DFT results

compound	space group	system	functional	remark	result
Ga<sub>2</sub>RuO<sub>6</sub>	P4<sub>2</sub>/mnm	-	DFT (r2SCAN)	the magnetic order is undecided	lowest energy among non-FM spin configurations, referenced to FM 1.1 meV per magnetic atom
ZnBeSe2	I-42d	-	DFT (r2SCAN)	-	G 41 GPa; E 104 GPa
Y2Zn2TaN5	P1	-	DFT (r2SCAN)	-	calculated bandgap 1.19 eV
Zr<sub>3</sub>NbNi<sub>2</sub>	Fd-3m	(110) facet, no spin	DFT (r2SCAN)	-	surface formation energy 2.05 J/m^2
Mg2ZrB4O10	Pc	-	diffusion Monte Carlo on cohesion (with LDA's fixed nodes)	-	E<sub>coh</sub> (DMC) 6.47 eV per atom
CoNiIr<sub>3</sub>In<sub>2</sub>	P1	-	DFT (r2SCAN)	the magnetic order is undecided	magnetic moment 0.43 μB/atom
Zr2Te5	P21/m	-	r2SCAN+rVV10	-	magnetic moment 0.00 μB/atom
IrWSe5	P-3m1	-	r2SCAN+rVV10	-	E<sub>form</sub> -0.13 eV per atom
MgAg<sub>4</sub>	I4/m	-	r2SCAN+rVV10	-	E<sub>form</sub> -0.09 eV per atom
MnCoB<sub>2</sub>	Pmc2<sub>1</sub>	double counting: fixed, bands: r2scan, kelvin: 600	r2SCAN+DMFT at 600 K with a fixed double counting	-	magnetic-ion contribution to the states at the poorer edge of the DMFT gap (0 if there is no gap or a wide band sets it) 0.00 %
Ni7B	C2/m	-	DFT (r2SCAN)	-	volumetric mass density 8.87 g/cc; energy above the convex hull of competing phases 37 meV atom⁻¹; cohesive energy of the solid 4.93 eV per atom; total DOS at the Fermi energy 0.93 per eV per atom
Sc<sub>2</sub>Sn	P4/nmm	-	DFT (r2SCAN)	-	K<sub>0</sub> 72 GPa